DFT results

Calculations on CsKTcO4 in P21/m with r2SCAN yield a mean Bader charge on cesium atoms of 0.89 e, a mean Bader charge on potassium atoms of 0.87 e, a mean Bader charge on technetium atoms of 2.32 e and a mean Bader charge on oxygen atoms of -1.02 e. Calculations on GaTeCl in Pnnm with r²SCAN+rVV10 yield a m_h* (DOS) of 0.72 m₀, an effective valence band density of states (300 K) of 1.5e+19 cm^-3 and a splitting of the top two valence bands of 0.00 eV.